First-principles data

crystal & symmetry & system & measured & theory & remark & result \\
\hline
AlNi$_6$Mg$_5$ & Immm & cell parameters taken from Mg$_5$Pt$_6$Al & - & DFT (PBEsol) & - & density of states within about 0.4 eV of the Fermi level 0.495 states/eV per atom; shear modulus (Hill average) 37.48 GPa; Young's modulus (Hill average) 91.58 GPa; Poisson's ratio (Hill average) 0.222; longitudinal speed of sound in a polycrystal 4.780 km/s; transverse speed of sound in a polycrystal 2.858 km/s \\
HgCu$_2$SiS$_3$Se & Cm & - & - & TM & doubtful & hole mass (harmonic mean over directions) 0.667 m_e \\
Y$_2$Sb & P4/nmm & - & - & DFT-LDA & - & formation energy -0.91 eV/atom \\
YCaSe$_2$ & R$\bar{3}$m & - & - & vdW-DF2 & - & density of states within about 0.2 eV of the Fermi level 0.446 states/eV per atom; mean Fermi velocity 5.332 10⁵ m/s \\
Ag$_2$ScNaCl$_6$ & R3 & - & - & SevenNet-l3i5 (machine-learned potential) & - & elastic constant C44 6.06 GPa; Poisson's ratio (Hill average) 0.388; longitudinal speed of sound in a polycrystal 3.245 km/s; transverse speed of sound in a polycrystal 1.386 km/s; elastic Debye temperature 159.4 K \\
zinc aluminate (ZnAl$_2$O$_4$) & I4$_1$/amd & cell parameters taken from ZnV$_2$O$_4$ & - & hybrid DFT (HSE06) & - & theoretical smallest direct gap 5.266 eV; median energy of the optical transitions 12.91 eV \\
AlAg$_2$BSe$_4$ & I$\bar{4}$ & - & - & vdW-DF2 & - & volume 24.4 Å³/atom \\
Pb$_3$Nb$_4$ & I4/mmm & - & - & PET-OMat-S (machine-learned potential) & - & volume 22.3 Å³/atom \\
Mo$_5$NbTi & Fmm2 & +0.5% axial strain in the [010] direction & - & DFT (r2SCAN) & - & longest distance from Ti to its first shell of neighbours 3.300 Å; mean transverse strain -0.159 % \\
cubic zinc telluride & - & - & band gap = 2.26 eV (298 K) & PBEsol+D3(BJ) & - & theoretical smallest direct gap 1.412 eV \\
Nb$_3$ScC$_2$P$_2$ & P3m1 & +1% axial strain in the [1$\bar{1}$00] direction & - & PET-OMAD-S (machine-learned potential) & - & volume 13.7 Å³/atom \\
Hg2Zn5S5Se2 & R3m & -0.8% biaxial strain in the (0001) plane & - & Stillinger-Weber (force field) & - & energy relative to the unstrained cell 1.145 meV/atom; mean in-plane stress, positive in tension -1.026 GPa \\
AlAg$_7$ & P$\bar{1}$ & - & - & MS-B86bl & doubtful: it includes the strain energy of another functional's geometry & formation energy -0.06 eV/atom \\
Sn$_2$Pd$_4$Mg$_3$ & P$\bar{3}$m1 & - & - & optB86b-vdW & - & density of states within about 0.2 eV of the Fermi level 0.301 states/eV per atom \\
FeCoNi2B4 & Pm & -1.5% uniaxial strain along [100] & - & DFT (r2SCAN) & - & theoretical band gap 0.00 eV \\
Sn$_2$Pt$_5$ & P4/mmm & +1% axial strain in the [110] direction & - & DFT (PBEsol) & - & density of states within about 0.2 eV of the Fermi level 0.203 states/eV per atom; energy relative to the unstrained cell 1.108 meV/atom; uniaxial stress, positive in tension 1.945 GPa \\
Al$_2$B$_3$N$_3$P$_2$ & I$\bar{4}$m2 & - & - & PET-OMat-S (machine-learned potential) & - & lowest optical phonon at the zone centre (negative if imaginary) 114.5 cm⁻¹ \\
C$_4$S$_6$ & P2$_1$/c & - & - & rVV10 & doubtful & electron effective mass 1.67 m_e \\
LaMnSb2 & P4/nmm & - & - & PET-OMat-S (machine-learned potential) & - & formation energy -0.62 eV/atom \\
CdHfN2 & P3m1 & - & - & DFT (r2SCAN) & - & elastic Debye temperature 359.6 K \\
Ti12HfIn3 & Imm2 & at 3 GPa & - & DFT (PBEsol) & - & volume 17.2 Å³/atom \\
N-niobia & - & (100) in-plane biaxial strain of -1.5% & unstrained Nb2O5 (phase not stated): band gap = 3.49 eV & hybrid DFT (HSE06) & - & theoretical band gap 3.40 eV \\
Sn$_2$CaO$_5$ & C2/c & - & - & SevenNet-l3i5 (machine-learned potential) & - & volume 14.6 Å³/atom \\
ordered In$_{0.25}$Ga$_{0.75}$P$_{0.25}$Sb$_{0.75}$ & Amm2 & (100) biaxial strain, ε$_∥$ = +3%, ε$_⊥$ = 0 & - & PET-MAD-S 1.6 (machine-learned potential) & - & energy relative to the unstrained cell 18.56 meV/atom; mean in-plane stress, positive in tension 3.300 GPa \\
SiSeS & Pccm & - & - & DSH & - & theoretical band gap 3.92 eV \\
Fe$_3$Sr$_2$O$_5$ & Immm & - & - & MACE-MPA-0 (machine-learned potential) & - & bulk modulus 94 GPa \\
InNiPtMg & F$\bar{4}$3m & - & - & hybrid DFT (HSE06) & - & density of states within about 0.2 eV of the Fermi level 0.365 states/eV per atom; mean Fermi velocity 9.497 10⁵ m/s \\
Ni$_2$CoTa & Amm2 & (001) in-plane biaxial strain of -1.5% & - & DFT (PBEsol) & - & density of states within about 0.2 eV of the Fermi level 0.385 states/eV per atom; energy relative to the unstrained cell 7.997 meV/atom; mean in-plane stress, positive in tension -7.384 GPa \\
ZrTiSe2H2Br2 & R3m & -1.5% biaxial strain in the (0001) plane & - & rev-vdW-DF2 & - & volume 17.5 Å³/atom \\
EuCu2Al & R-3m & - & - & DFT (PBEsol) & - & bulk modulus 62 GPa \\
Zn$_2$RhY$_3$ & P4/mmm & - & - & hybrid DFT (HSE06) & doubtful: it includes the strain energy of another functional's geometry & formation energy -0.62 eV/atom \\
C8H20AsLiO4 & C2/c & at 3 GPa & - & mTASK & - & magnetic moment 0.06 μB/atom \\